Calculated properties

Calculations on MgRh4Sn3 [I4/mmm] with DFT-r2SCAN yield an absorption of a small sphere in water (400 to 700 nm) of 19 μm²/μm³ and an absorption of a small sphere in water (700 to 1350 nm) of 7.4 μm²/μm³.

With r2SCAN+U, we obtain for Cu3ZnFe4O12 [Im-3] an absorption of a small sphere in water (400 to 700 nm) of 14 μm²/μm³ and an absorption of a small sphere in water (700 to 1350 nm) of 7.9 μm²/μm³.